Calculated properties

When the gas-phase reaction [InMe]2 → 2 InMe is calculated with ωB97M(2)//PBE0-D3(BJ), the dissociation enthalpy at 298 K is 26.4 kJ/mol.